Computed values

CsCl-type ruthenium monoaluminide, biaxially strained by -0.5% in the (111) plane by DFT-PBE -> density of electronic states g(E) within roughly 0.2 eV on either side of the Fermi level 0.783 states/eV per atom, average electron speed at the Fermi level 5.606 10⁵ m/s, strain energy E$_{s}$ 0.807 meV atom⁻¹, avg. in-plane stress (+ = tension) -2.105 GPa
Rb4Cd2CS2 in P4/mmm, at 1.5 GPa by PBE+D3 -> density of electronic states g(E) within roughly 0.2 eV on either side of the Fermi level 0.554 states/eV per atom
NaCl-type lutetium monobismuthide, under uniaxial strain of -0.8% in the [111] direction by PBEsol+D3(BJ) -> density of electronic states g(E) within roughly 0.2 eV on either side of the Fermi level 0.153 states/eV per atom, average electron speed at the Fermi level 8.076 10⁵ m/s, strain energy E$_{s}$ 0.411 meV atom⁻¹, applied uniaxial stress (σ > 0 for tension) -0.532 GPa
D03 Fe$_{3}$Ga by DFT-PBEsol -> density of electronic states g(E) within roughly 0.2 eV on either side of the Fermi level 0.916 states/eV per atom, average electron speed at the Fermi level 2.567 10⁵ m/s, DOS spin polarization near E$_{F}$ -42.98 %, largest atomic spin magnetic moment 2.399 μ_B; vs lab value: ordered moment 1.5 μB (for Fe, 298 K, site A)
Ba$_{2}$CuO$_{2}$Te in P4/mmm, under uniaxial strain of +1% in the [001] direction by DFT-PBEsol -> density of electronic states g(E) within roughly 0.2 eV on either side of the Fermi level 0.400 states/eV per atom
hexagonal ferrous selenide, biaxially strained by +1.5% in the (0001) plane by DFT-PBEsol -> density of electronic states g(E) within roughly 0.2 eV on either side of the Fermi level 1.083 states/eV per atom, average electron speed at the Fermi level 3.049 10⁵ m/s, DOS spin polarization near E$_{F}$ -43.82 %, largest atomic spin magnetic moment 2.386 μ_B
Be$_{2}$Ir$_{4}$GaAl in R$\bar{3}$m, biaxially strained by +0.8% in the (0001) plane by DFT (LDA) -> density of electronic states g(E) within roughly 0.2 eV on either side of the Fermi level 0.280 states/eV per atom
niobium(IV) selenide, 2D form, uniaxial strain of -1% parallel to the shortest primitive vector by WC -> density of electronic states g(E) within roughly 0.2 eV on either side of the Fermi level 0.905 states/eV per atom, strain energy E$_{s}$ 0.869 meV atom⁻¹, in-plane uniaxial stress (+ tensile, − compressive) -0.841 N/m
BiSbSeTe$_{2}$ in Imm2 by r²SCAN+D3(BJ) -> density of electronic states g(E) within roughly 0.2 eV on either side of the Fermi level 0.618 states/eV per atom
bcc titanium by DFT-PBEsol -> density of electronic states g(E) within roughly 0.2 eV on either side of the Fermi level 2.167 states/eV per atom, average electron speed at the Fermi level 3.102 10⁵ m/s, E − E$_{hcp}$ 104.2 meV atom⁻¹
TaWMo in Fmm2 by DFT-PBEsol -> density of electronic states g(E) within roughly 0.2 eV on either side of the Fermi level 0.491 states/eV per atom, average electron speed at the Fermi level 7.486 10⁵ m/s
Pt3PdGeSi3 in Pm, +3% biaxial strain in the (100) plane by vdW-DF2 -> density of electronic states g(E) within roughly 0.2 eV on either side of the Fermi level 0.367 states/eV per atom, avg. in-plane stress (+ = tension) 3.775 GPa